First-principles data

formula; symmetry; system; method; remark; N↑ − N↓ in the atom's Voronoi cell [electrons]
monoclinic hafnium oxide; P2_1/c; Sc dopant on a Hf site paired with an O vacancy defect (ScHf–VO), charge +2, spin 1/2, on the O site with 3 Hf at a mean 2.08 Å, about C1 symmetry, nucleus: Hf with 7 O at 2.03 to 2.23 Å, 2.19 Å from the atom with the most spin; r²SCAN on HSE06 geometries; -; -0.009
3C-silicon carbide; F-43m; Co dopant on a Si site (CoSi), 3C polytype, charge 0, spin 1/2, about Cs symmetry, nucleus: Si with 4 C at 1.87 to 1.89 Å, 3.13 Å from the atom with the most spin, mean of 2 alike; PBEsol on HSE06 geometries; another electronic state than HSE06's; 0.016